Crystal & System & Method & Remark & Result \\
\hline
amorphous SiO2 with 4.1 OH per nm² & reaction O-H* + MoO2Cl2 → O-MoO2Cl* + HCl at a full inhibitor layer of benzoic acid (bound by PhCOOH + OH* → C7H5O2* + H2O; 3.4 per nm²), less one molecule per cell,, 1.45 nm² cell, gas at 10 Pa & transition-state theory on rev-vdW-DF2//r2SCAN+rVV10 & not checked against measurements; one patch of a glass that a learned potential made; the slab has a lower form; with estimated vibrations & activation energy of the reaction from the adsorbed state, from the local Arrhenius slope at 400 °C 1.03 eV \\
amorphous HfO2 with 6.7 OH per nm² & reaction CHO2* + H2O → HCOOH + OH* at a full inhibitor layer of HCOOH (bound by HCOOH + OH* → CHO2* + H2O; 6.7 per nm²), 1.19 nm² cell, gas at 10 Pa & transition-state theory on r2SCAN+rVV10 & this method missed its lab check on layers' densities and losses; a higher saddle may lie on the way; an unconfirmed saddle; one patch of a glass that a learned potential made; with estimated vibrations & activation energy of the reaction from the adsorbed state, from the local Arrhenius slope at 250 °C 1.23 eV; log10 of the frequency factor for reaction of the adsorbed molecule in s⁻¹ at 250 °C 15.3; log10[k(250 °C)/s⁻¹] for the adsorbed precursor state reacting 3.5; common logarithm of the rate coefficient for the reverse process (per second) at 250 °C 8.0; log10 of the probability of reaction per gas-surface collision at 250 °C -6.6 \\
clean Cu(111) surface & reaction C6H5S* + H2 → PhSH + H* at a full inhibitor layer of benzenethiol (bound by PhSH → C6H5S* + ½ H2; 5.4 per nm²), 1.48 nm² surface unit cell & RPBE//r2SCAN+rVV10 & r2SCAN+rVV10 missed its lab check on layers' densities and losses; a higher saddle may lie on the way & energy of the transition state with respect to the separated reactants 1.21 eV; largest barrier from a minimum on the path itself 0.53 eV \\
clean Ru(0001) surface & reaction Ir(MeCp)(chd) → C12H14Ir* + H* (by C-H scission; Ir(MeCp)(chd) = (1,3-cyclohexadiene)(methylcyclopentadienyl)iridium), 1.01 nm² surface unit cell & optB88-vdW//r2SCAN+rVV10 & r2SCAN+rVV10 missed its lab check on barriers; a higher saddle may lie on the way; crowded by its periodic images & energy of the transition state with respect to the separated reactants -2.05 eV \\
TiN(111), with a full layer of O in the places of the next N, and H on one O in three, carrying the product of O-H* + Ru(tmm)(CO)3 → O-Ru(CO)3(tmm·H)* & H2 adsorbed, 0.93 nm² cell & transition-state theory on optB88-vdW//r2SCAN+rVV10 & not checked against measurements; the precursor's own reaction is doubtful; the reference surface relaxed to a lower form & 150 °C rate constant for desorption as the intact molecule, as log10(k/s⁻¹) 12.7; 250 °C rate constant for desorption as the intact molecule, as log10(k/s⁻¹) 12.9; 350 °C rate constant for desorption as the intact molecule, as log10(k/s⁻¹) 12.9; 450 °C rate constant for desorption as the intact molecule, as log10(k/s⁻¹) 12.9 \\
bare W(110) & reaction [C4H9S]* + Mo(PhEt)2 → [C4H9S]Mo(PhEt)* + PhEt (Mo(PhEt)2 = bis(ethylbenzene)molybdenum) at a full inhibitor layer of butanethiol (bound by BuSH → C4H9S* + ½ H2; 6.1 per nm²), 1.48 nm² cell, gas at 10 Pa & transition-state theory on rev-vdW-DF2//r2SCAN+rVV10 & not checked against measurements; a structure isn't fully relaxed; from a constrained structure, not a true saddle; its electronic state is in doubt; the final products' energy is unknown; with estimated vibrations & base-10 logarithm of the per-site net rate in s⁻¹ at 150 °C, assuming no competing reactions -114.6; base-10 logarithm of the per-site net rate in s⁻¹ at 250 °C, assuming no competing reactions -93.3; base-10 logarithm of the per-site net rate in s⁻¹ at 350 °C, assuming no competing reactions -78.8 \\
amorphous Si3N4 with 4.3 NH2 and 4.3 NH per nm² & reaction [C7H5O2]* + Hf(NMe2)4 → NMe2* + [C7H5O2]Hf(NMe2)3 (Hf(NMe2)4 = tetrakis(dimethylamido)hafnium) at a full inhibitor layer of benzoic acid (bound by PhCOOH + NH2* → C7H5O2* + NH3; 4.3 per nm²), less one molecule per cell,, 1.16 nm² cell, gas at 10 Pa & transition-state theory on optB88-vdW//r2SCAN+rVV10 & not checked against measurements; from a constrained structure, not a true saddle; its edge-sharing tetrahedra may be unusually reactive; one patch of a glass that a learned potential made; the final products' energy is unknown; the slab has a lower form; with estimated vibrations & base-10 logarithm of the per-site net rate in s⁻¹ at 150 °C, assuming no competing reactions -49.1; base-10 logarithm of the per-site net rate in s⁻¹ at 250 °C, assuming no competing reactions -41.0; base-10 logarithm of the per-site net rate in s⁻¹ at 350 °C, assuming no competing reactions -35.5 \\
amorphous TiO2 surface of 4.1 OH/nm² carrying the O-MoO2Br* product of the MoO2Br2 step O-H* + MoO2Br2 → O-MoO2Br* + HBr & reaction MoO2Br* + H2 → MoHOBr(OH)*, 1.46 nm² surface unit cell & r2SCAN+rVV10 & not checked against measurements; one patch of a glass that a learned potential made; the precursor's own reaction is doubtful & activation energy E_a referenced to the adsorbed state 1.49 eV; energy of the transition state with respect to the separated reactants 1.40 eV; ΔE_rxn (separated reactants → adsorbed products) -0.08 eV \\